Simulation summary

r²SCAN+rVV10 predicts that Sr2AgBi2 in C2/m has an average interband contribution to Im(ε) in the 800–2500 nm range of 17.